First-principles data

We ran SevenNet-0 (machine-learned potential) on trigonal K4SeSO6 (space group P3m1) and found that its bulk elastic modulus is 25 GPa.